DFT results

According to PBEsol ΔSCF on r2SCAN+rVV10 geometries, an O atom (in a molecule with no bond to the surface; bonded to C; accepting an H bond from N) of intact adsorbed HCOOH on (0001) face of beta-Si3N4 bearing 6.0 NH2 and 6.0 NH species per square nanometre (coverage 0.67 × 10¹⁴ cm⁻²) (remark: not checked against measurements) has an O 1s core-level shift with respect to C-bound O in gaseous HCOOH of -2.63 eV.

According to LAK ΔSCF on r2SCAN geometries, an O atom (neighbours Zn at 2.02 Å (which has 3 O), In at 2.19 Å (6 O), In at 2.22 Å (5 O), In at 2.24 Å (6 O); 3.19 Å from the defect) at interstitial H (charge -1; as H on metal; nearest metals Zn at 1.6 Å, Ga at 1.8 Å, In at 3.0 Å, Zn at 3.5 Å and In at 3.5 Å) in amorphous 2:1:2 indium-gallium-zinc oxide (remark: not checked against measurements; a learned potential made the glass; usually not the lowest form at this charge; includes a lasting rearrangement of the glass; without the cell's charged background, about 0.2 eV higher per unit of positive charge) has an O 1s XPS binding energy shift vs. the mean over O atoms in the defect-free film of 0.11 eV.

At the r2SCAN ΔSCF level, an O atom (of a hydroxyl; neighbours Ga at 1.88 Å (which has 5 O), Ga at 1.92 Å (5 O); H at 1.012 Å; 1.01 Å from the defect) at interstitial H (charge -1; as a hydroxyl; nearest metals Ga at 2.0 Å, Ga at 2.5 Å, Ga at 2.5 Å, Ga at 3.1 Å and Ga at 3.7 Å) in amorphous Ga2O3 (remark: a learned potential made the glass; metals trap two of the electrons, and in HSE06 such forms are almost never as stable as charge +1; without the cell's charged background, about 0.2 eV higher per unit of positive charge) shows an O 1s XPS binding energy shift vs. the mean over O atoms in the defect-free film of -0.10 eV.

At the r2SCAN ΔSCF on r2SCAN+rVV10 geometries level, an O atom (in CH3O3S; bonded to S, and to In of the surface; one of 3 alike) of the adsorbed product of the step OH* + MeSO3H → O3SMe* + H2O on hydroxylated bixbyite In2O3(111), with 3.4 bridging OH per nm² (coverage 0.56 per nm²) (remark: not checked against measurements; the product may have lower forms) shows a ΔE_B(O 1s) vs. S-bound O in CH3SO3H(g) of -1.54 eV, an initial-state part of the O 1s shift (relative to O bonded to S in gaseous MeSO3H) of 0.08 eV and a final-state (screening) part of the O 1s shift (relative to O bonded to S in gaseous MeSO3H) of -1.62 eV.